Ag2MgLa8 (space group C2/m, #12); r²SCAN; permittivity at 633 nm (ε1) -14; permittivity at 633 nm (ε2) 21
Ga2Ta5C3 (space group R-3m, #166); r²SCAN; permittivity at 633 nm (ε1) 9.4; permittivity at 633 nm (ε2) 28
GaPtRhMn (space group I-4m2, #119); r²SCAN; permittivity at 633 nm (ε1) 4.7; permittivity at 633 nm (ε2) 28
Pt9Nb2Mg (space group P4/mmm, #123); r²SCAN; permittivity at 633 nm (ε1) 14; permittivity at 633 nm (ε2) 35
BaHfSe3 (space group C2221); r2SCAN+rVV10; permittivity at 633 nm (ε1) 8.5; permittivity at 633 nm (ε2) 1.6
Fe6MnCr (space group R-3m, #166); r²SCAN; permittivity at 633 nm (ε1) -0.25; permittivity at 633 nm (ε2) 32
Y5In2Si (space group Pbam); r²SCAN; permittivity at 633 nm (ε1) -2.1; permittivity at 633 nm (ε2) 15
tin antimonide (space group I4mm, #107); r2SCAN+rVV10; permittivity at 633 nm (ε1) -10; permittivity at 633 nm (ε2) 27
GaRuLa2 (space group P2_1/m, #11); r²SCAN; permittivity at 633 nm (ε1) -2.5; permittivity at 633 nm (ε2) 21
Ge2SbTe4 (space group C2/m); r2SCAN+rVV10; permittivity at 633 nm (ε1) 11; permittivity at 633 nm (ε2) 30
SnInPd4Sc2 (space group R-3m, #166); r²SCAN; permittivity at 633 nm (ε1) -4.8; permittivity at 633 nm (ε2) 7.7
Pd8SiBi2 (space group C2/m, #12); r²SCAN; permittivity at 633 nm (ε1) -5.3; permittivity at 633 nm (ε2) 17
Pd5Ge (space group C2/m, #12); r²SCAN; permittivity at 633 nm (ε1) -7.0; permittivity at 633 nm (ε2) 17
Ni4Nb9Si (space group I4/mcm, #140); r²SCAN; permittivity at 633 nm (ε1) -5.3; permittivity at 633 nm (ε2) 31
In3RhMg3 (space group P6_3/mmc, #194); r²SCAN; permittivity at 633 nm (ε1) -10; permittivity at 633 nm (ε2) 21
Zr3Co2RhGa3 (space group P-62m); r²SCAN; permittivity at 633 nm (ε1) 14; permittivity at 633 nm (ε2) 28
CoVHf (space group Imma, #74); r²SCAN; permittivity at 633 nm (ε1) -1.2; permittivity at 633 nm (ε2) 30
GaNiHo (space group Pnma, #62); r²SCAN; permittivity at 633 nm (ε1) -2.4; permittivity at 633 nm (ε2) 19
Ga2Pt5Sr (space group Immm, #71); r²SCAN; permittivity at 633 nm (ε1) 0.21; permittivity at 633 nm (ε2) 26
MgLa3 (space group I4/mmm, #139); r²SCAN; permittivity at 633 nm (ε1) -17; permittivity at 633 nm (ε2) 22
GaAg2PdY4 (space group R-3m, #166); r²SCAN; permittivity at 633 nm (ε1) -1.7; permittivity at 633 nm (ε2) 9.9
RhAu2Zn2 (space group Cmmm); r²SCAN; permittivity at 633 nm (ε1) -10; permittivity at 633 nm (ε2) 15
Ba2Pd4Ga3Ge (space group P-4m2); r²SCAN; permittivity at 633 nm (ε1) -11; permittivity at 633 nm (ε2) 13
Ti4W2Si3C3 (space group C2/c); r²SCAN; permittivity at 633 nm (ε1) 2.3; permittivity at 633 nm (ε2) 17